First-principles data

Compound & Space group & System & Method & Remark & Formation energy per atom [eV per atom] \\
\hline
HfZrS$_{2}$Te$_{2}$ & C2/m, monoclinic & two-dimensional structure, 1-layer & SevenNet-0 (machine-learned potential) & doubtful: it includes the strain energy of another functional's geometry & -1.18 \\
Si$_{2}$S$_{3}$Se & Cm, monoclinic & - & PBEsol+D3(BJ) & doubtful: it relaxed to a cell whose proportions differ from the given one's by over 8% & -0.66 \\